DFT results

Task: estimate the r²SCAN result for NaLiThS₃ (P2₁/m, no. 11).
Answer: ΔE(VB1–VB2) 0.15 eV